{"compound": "amorphous In-Ga oxide (In:Ga = 2:1)", "system": "In atom (bonded to 6 O at 2.03 to 2.34 Å), defect-free, quenched sample 4", "method": "HSE06 on r²SCAN geometries", "remark": "such values missed their lab check, which had only other elements; a learned potential made the glass; the sign means little, as η is near 1", "¹¹⁵In C_Q [MHz]": 216}
{"compound": "amorphous In-Zn mixed oxide with a molar In-to-Zn ratio of 5:1", "system": "In atom (bonded to 5 O; 3.78 Å from the defect) at interstitial H (charge +1; as a hydroxyl; nearest metals Zn at 2.3 Å, In at 2.4 Å, In at 2.4 Å, In at 2.6 Å and In at 3.7 Å)", "method": "LAK on r²SCAN geometries", "remark": "such values missed their lab check, which had only other elements; a learned potential made the glass; the sign means little, as η is near 1", "¹¹⁵In C_Q [MHz]": 307}
{"compound": "amorphous In-Ga-Zn oxide (In:Ga:Zn = 1:1:2)", "system": "In atom (bonded to 5 O at 2.07 to 2.20 Å), defect-free, quenched sample 7", "method": "r²SCAN", "remark": "such values missed their lab check, which had only other elements; a learned potential made the glass", "¹¹⁵In C_Q [MHz]": 129, "quadrupole asymmetry parameter η": 0.84}
{"compound": "non-crystalline In–Ga–Zn oxide with [In]:[Ga]:[Zn] = 3:2:1", "system": "In atom (bonded to 5 O and 1 H; to 6 O without the defect; 2.17 Å from the defect) at interstitial H (charge -1; as H on metal; nearest metals In at 1.8 Å, In at 2.2 Å, Zn at 2.8 Å, In at 3.2 Å and Ga at 3.4 Å)", "method": "r²SCAN", "remark": "such values missed their lab check, which had only other elements; a learned potential made the glass; usually not the lowest form at this charge", "¹¹⁵In C_Q [MHz]": -275, "quadrupole asymmetry parameter η": 0.57}
{"compound": "non-crystalline In–Ga–Zn oxide with [In]:[Ga]:[Zn] = 1:2:1", "system": "In atom (bonded to 4 O; to 5 O without the defect; 2.64 Å from the defect) at an O vacancy holding one H (charge +1; as H on metal; the missing O was bonded to 1 In, 1 Ga and 1 Zn; nearest metals Ga at 1.8 Å, Zn at 2.3 Å, In at 2.6 Å, Ga at 3.2 Å and Zn at 3.3 Å)", "method": "HSE06 on r²SCAN geometries", "remark": "such values missed their lab check, which had only other elements; a learned potential made the glass", "¹¹⁵In C_Q [MHz]": -266}
{"compound": "a-In2O3", "system": "In atom (bonded to 6 O at 2.07 to 2.43 Å), no defects, quench #6", "method": "HSE06 on r²SCAN geometries", "remark": "such values missed their lab check, which had only other elements; a learned potential made the glass", "¹¹⁵In C_Q [MHz]": -364}
{"compound": "amorphous phase of InGaZnO4 (270 K/ps quench)", "system": "In atom (neighbours O at 2.07, 2.13, 2.15, 2.17 and 2.17 Å; nearest metal Ga at 3.08 Å; 3.81 Å from the defect) at interstitial H (charge +1; as a hydroxyl; nearest metals Zn at 2.6 Å, In at 2.6 Å, In at 2.7 Å, Zn at 2.9 Å and Ga at 3.2 Å)", "method": "HSE06 on r²SCAN geometries", "remark": "such values missed their lab check, which had only other elements; a learned potential made the glass; includes a lasting rearrangement of the glass", "¹¹⁵In C_Q [MHz]": 179, "quadrupole asymmetry parameter η": 0.27}
{"compound": "amorphous In-Ga mixed oxide with a molar In-to-Ga ratio of 1:2", "system": "In atom (bonded to 5 O and 1 H; to 5 O without the defect; 2.45 Å from the defect) at interstitial H (charge -1; as H on metal; nearest metals Ga at 1.7 Å, In at 1.9 Å, In at 2.4 Å, Ga at 2.9 Å and Ga at 3.4 Å)", "method": "LAK on r²SCAN geometries", "remark": "such values missed their lab check, which had only other elements; a learned potential made the glass; usually not the lowest form at this charge", "¹¹⁵In C_Q [MHz]": -189}
{"compound": "amorphous In-Zn mixed oxide with a molar In-to-Zn ratio of 2:1", "system": "In atom (bonded to 5 O; to 6 O without the defect; 3.41 Å from the defect) at an O vacancy holding one H (charge +1; as H on metal; the missing O was bonded to 3 In; nearest metals In at 2.1 Å, In at 2.2 Å, In at 2.5 Å, Zn at 3.1 Å and Zn at 3.1 Å)", "method": "r²SCAN", "remark": "such values missed their lab check, which had only other elements; a learned potential made the glass", "¹¹⁵In C_Q [MHz]": 241, "quadrupole asymmetry parameter η": 0.53}
{"compound": "amorphous In-Ga-Zn oxide (In:Ga:Zn = 2:3:1)", "system": "In atom (bonded to 5 O and 1 H; to 7 O without the defect; 2.06 Å from the defect) at an O vacancy with one H 2.9 Å away (charge -1; as H on metal; the missing O was bonded to 2 In and 2 Ga; the metals nearest to the vacant site are Zn at 0.9 Å, In at 2.2 Å, In at 2.4 Å, Ga at 2.6 Å and Zn at 3.4 Å)", "method": "HSE06 on r²SCAN geometries", "remark": "such values missed their lab check, which had only other elements; a learned potential made the glass; metals trap two of the electrons, and in HSE06 such forms are almost never as stable as charge +1", "¹¹⁵In C_Q [MHz]": 154}
{"compound": "amorphous In-Zn mixed oxide with a molar In-to-Zn ratio of 1:1", "system": "In atom (bonded to 5 O; 2.84 Å from the defect) at interstitial H (charge +1; as a hydroxyl; nearest metals In at 2.6 Å, In at 2.7 Å, In at 2.7 Å, In at 2.8 Å and In at 2.9 Å)", "method": "LAK on r²SCAN geometries", "remark": "such values missed their lab check, which had only other elements; a learned potential made the glass", "¹¹⁵In C_Q [MHz]": -240}
{"compound": "amorphous In-Ga-Zn oxide (In:Ga:Zn = 10:1:1)", "system": "In atom (bonded to 6 O at 2.08 to 2.44 Å), defect-free, quenched sample 7", "method": "HSE06 on r²SCAN geometries", "remark": "such values missed their lab check, which had only other elements; a learned potential made the glass", "¹¹⁵In C_Q [MHz]": -250}
{"compound": "non-crystalline In–Ga–Zn oxide with [In]:[Ga]:[Zn] = 4:1:1", "system": "In atom (bonded to 6 O; 3.82 Å from the defect) at interstitial H (charge +1; as a hydroxyl; nearest metals Ga at 2.7 Å, Ga at 2.7 Å, In at 2.8 Å, In at 2.8 Å and In at 3.0 Å)", "method": "HSE06 on r²SCAN geometries", "remark": "such values missed their lab check, which had only other elements; a learned potential made the glass", "¹¹⁵In C_Q [MHz]": -147}
{"compound": "amorphous In-Ga-Zn oxide (In:Ga:Zn = 5:1:6)", "system": "In atom (bonded to 5 O and 1 H; to 6 O without the defect; 1.81 Å from the defect) at an O vacancy holding one H (charge -1; as H on metal; the missing O was bonded to 2 In and 2 Zn; nearest metals Zn at 2.0 Å, In at 2.0 Å, Zn at 2.2 Å, In at 2.4 Å and Zn at 3.1 Å)", "method": "r²SCAN", "remark": "such values missed their lab check, which had only other elements; a learned potential made the glass; it may ionize in a larger cell; metals trap two of the electrons, and in HSE06 such forms are almost never as stable as charge +1", "¹¹⁵In C_Q [MHz]": -321, "quadrupole asymmetry parameter η": 0.35}
{"compound": "amorphous In-Ga-Zn oxide (In:Ga:Zn = 1:3:6)", "system": "In atom (neighbours O at 2.10, 2.20, 2.25 and 2.27 Å; H at 1.78 Å; nearest metal Zn at 2.95 Å; 1.78 Å from the defect) at an O vacancy holding one H (charge -1; as H on metal; the missing O was bonded to 1 In, 1 Ga and 2 Zn; nearest metals Zn at 1.5 Å, Ga at 1.7 Å, Zn at 2.0 Å, In at 2.6 Å and Ga at 3.5 Å)", "method": "r²SCAN", "remark": "such values missed their lab check, which had only other elements; a learned potential made the glass; metals trap two of the electrons, and in HSE06 such forms are almost never as stable as charge +1", "¹¹⁵In C_Q [MHz]": -350, "quadrupole asymmetry parameter η": 0.46}
{"compound": "non-crystalline In–Ga–Zn oxide with [In]:[Ga]:[Zn] = 2:1:3", "system": "In atom (bonded to 6 O; 3.73 Å from the defect) at interstitial H (charge +1; as a hydroxyl; nearest metals Ga at 2.4 Å, In at 2.5 Å, Zn at 2.6 Å, Zn at 2.7 Å and In at 3.2 Å)", "method": "HSE06 on r²SCAN geometries", "remark": "such values missed their lab check, which had only other elements; a learned potential made the glass; includes a lasting rearrangement of the glass", "¹¹⁵In C_Q [MHz]": 116}
{"compound": "non-crystalline In–Ga–Zn oxide with [In]:[Ga]:[Zn] = 3:1:1", "system": "In atom (bonded to 5 O; 3.56 Å from the defect) at interstitial H (charge -1; as H on metal; nearest metals In at 1.8 Å, In at 2.0 Å, Ga at 3.2 Å, Zn at 3.3 Å and Ga at 3.5 Å)", "method": "r²SCAN", "remark": "such values missed their lab check, which had only other elements; a learned potential made the glass; usually not the lowest form at this charge", "¹¹⁵In C_Q [MHz]": 233, "quadrupole asymmetry parameter η": 0.24}
{"compound": "non-crystalline In–Ga–Zn oxide with [In]:[Ga]:[Zn] = 2:1:2", "system": "In atom (bonded to 6 O; 4.00 Å from the defect) at an O vacancy (charge 0; the missing O was bonded to 1 In, 1 Ga and 1 Zn; nearest metals Ga at 1.7 Å, Zn at 1.8 Å, Zn at 2.6 Å, In at 2.9 Å and Ga at 3.7 Å)", "method": "LAK on r²SCAN geometries", "remark": "such values missed their lab check, which had only other elements; a learned potential made the glass", "¹¹⁵In C_Q [MHz]": -171}
{"compound": "amorphous In-Ga oxide (In:Ga = 1:1)", "system": "In atom (bonded to 5 O; 3.57 Å from the defect) at an O vacancy holding one H (charge +1; as H on metal; the missing O was bonded to 1 In and 2 Ga; nearest metals Ga at 1.9 Å, In at 2.3 Å, Ga at 2.8 Å, In at 3.5 Å and In at 3.6 Å)", "method": "HSE06 on r²SCAN geometries", "remark": "such values missed their lab check, which had only other elements; a learned potential made the glass", "¹¹⁵In C_Q [MHz]": 438}
{"compound": "amorphous In-Ga mixed oxide with a molar In-to-Ga ratio of 3:1", "system": "In atom (neighbours O at 2.08, 2.09, 2.13, 2.21, 2.21 and 2.64 Å; nearest metal Ga at 3.25 Å; 2.59 Å from the defect) at interstitial H (charge +1; as a hydroxyl; nearest metals Ga at 2.2 Å, In at 2.6 Å, In at 2.6 Å, In at 2.7 Å and In at 2.7 Å)", "method": "HSE06 on r²SCAN geometries", "remark": "such values missed their lab check, which had only other elements; a learned potential made the glass", "¹¹⁵In C_Q [MHz]": -143, "quadrupole asymmetry parameter η": 0.54}
{"compound": "amorphous In-Zn mixed oxide with a molar In-to-Zn ratio of 1:5", "system": "In atom (bonded to 5 O at 2.09 to 2.21 Å), no defects, quench #4", "method": "HSE06 on r²SCAN geometries", "remark": "such values missed their lab check, which had only other elements; a learned potential made the glass", "¹¹⁵In C_Q [MHz]": -162}
{"compound": "amorphous In-Ga-Zn oxide (In:Ga:Zn = 2:1:1)", "system": "In atom (with a share of the trapped electrons; neighbours O at 2.10, 2.14, 2.23 and 2.36 Å; nearest metal In at 2.86 Å; 3.39 Å from the defect) at interstitial H (charge -1; as a hydroxyl; nearest metals Zn at 2.6 Å, Ga at 2.7 Å, In at 2.7 Å, In at 2.7 Å and Zn at 3.1 Å)", "method": "LAK on r²SCAN geometries", "remark": "such values missed their lab check, which had only other elements; a learned potential made the glass; it may ionize in a larger cell; metals trap two of the electrons, and in HSE06 such forms are almost never as stable as charge +1", "¹¹⁵In C_Q [MHz]": -278, "quadrupole asymmetry parameter η": 0.32}
{"compound": "non-crystalline In–Ga–Zn oxide with [In]:[Ga]:[Zn] = 3:1:2", "system": "In atom (with a share of the trapped electrons; neighbours O at 2.18, 2.25, 2.26, 2.36 and 2.43 Å; nearest metal Zn at 2.84 Å; 1.83 Å from the defect) at an O vacancy (charge 0; the missing O was bonded to 1 In and 2 Zn; nearest metals Zn at 1.7 Å, Zn at 1.8 Å, In at 1.8 Å, In at 3.2 Å and Ga at 3.5 Å)", "method": "r²SCAN", "remark": "such values missed their lab check, which had only other elements; a learned potential made the glass", "¹¹⁵In C_Q [MHz]": -277, "quadrupole asymmetry parameter η": 0.07}
{"compound": "non-crystalline In–Ga–Zn oxide with [In]:[Ga]:[Zn] = 1:3:2", "system": "In atom (bonded to 6 O; 3.35 Å from the defect) at an O vacancy holding two H (charge 0; as two H on metals; the missing O was bonded to 2 Ga and 2 Zn; nearest metals Zn at 1.9 Å, Ga at 2.0 Å, Ga at 2.1 Å, Zn at 2.4 Å and Zn at 3.4 Å)", "method": "r²SCAN", "remark": "such values missed their lab check, which had only other elements; a learned potential made the glass", "¹¹⁵In C_Q [MHz]": 222, "quadrupole asymmetry parameter η": 0.56}
{"compound": "amorphous In-Zn mixed oxide with a molar In-to-Zn ratio of 1:2", "system": "In atom (bonded to 5 O; 2.46 Å from the defect) at interstitial H (charge +1; as a hydroxyl; nearest metals Zn at 2.2 Å, In at 2.5 Å, In at 2.7 Å, Zn at 2.8 Å and Zn at 2.9 Å)", "method": "r²SCAN", "remark": "such values missed their lab check, which had only other elements; a learned potential made the glass", "¹¹⁵In C_Q [MHz]": -93, "quadrupole asymmetry parameter η": 0.50}
{"compound": "amorphous In-Ga-Zn oxide (In:Ga:Zn = 1:4:1)", "system": "In atom (bonded to 5 O; 3.78 Å from the defect) at an O vacancy holding one H (charge -1; as H on metal; the missing O was bonded to 2 Ga and 1 Zn; nearest metals Zn at 1.6 Å, Ga at 1.7 Å, Ga at 1.9 Å, Ga at 3.2 Å and Ga at 3.2 Å)", "method": "r²SCAN", "remark": "such values missed their lab check, which had only other elements; a learned potential made the glass; metals trap two of the electrons, and in HSE06 such forms are almost never as stable as charge +1", "¹¹⁵In C_Q [MHz]": -293, "quadrupole asymmetry parameter η": 0.70}
{"compound": "amorphous In-Zn mixed oxide with a molar In-to-Zn ratio of 1:3", "system": "In atom (bonded to 5 O; 2.78 Å from the defect) at interstitial H (charge -1; as a hydroxyl; nearest metals Zn at 2.3 Å, Zn at 2.4 Å, Zn at 2.5 Å, Zn at 2.5 Å and Zn at 2.5 Å)", "method": "LAK on r²SCAN geometries", "remark": "such values missed their lab check, which had only other elements; a learned potential made the glass; it may ionize in a larger cell; metals trap two of the electrons, and in HSE06 such forms are almost never as stable as charge +1", "¹¹⁵In C_Q [MHz]": 349}
{"compound": "amorphous In-Ga mixed oxide with a molar In-to-Ga ratio of 1:5", "system": "In atom (neighbours O at 2.14, 2.16, 2.18, 2.18, 2.21 and 2.37 Å; nearest metal Ga at 2.97 Å; 3.99 Å from the defect) at an O vacancy (charge +2; the missing O was bonded to 3 Ga; nearest metals Ga at 1.4 Å, Ga at 2.2 Å, Ga at 2.4 Å, Ga at 3.4 Å and Ga at 3.5 Å)", "method": "LAK on r²SCAN geometries", "remark": "such values missed their lab check, which had only other elements; a learned potential made the glass; the structure isn't a minimum in HSE06; includes a lasting rearrangement of the glass", "¹¹⁵In C_Q [MHz]": -164, "quadrupole asymmetry parameter η": 0.85}
{"compound": "non-crystalline In–Ga–Zn oxide with [In]:[Ga]:[Zn] = 5:1:3", "system": "In atom (bonded to 6 O; 3.32 Å from the defect) at interstitial H (charge -1; as H on metal; nearest metals Zn at 1.7 Å, In at 1.9 Å, Zn at 2.6 Å, In at 3.2 Å and In at 3.3 Å)", "method": "r²SCAN", "remark": "such values missed their lab check, which had only other elements; a learned potential made the glass; usually not the lowest form at this charge; includes a lasting rearrangement of the glass", "¹¹⁵In C_Q [MHz]": -145, "quadrupole asymmetry parameter η": 0.20}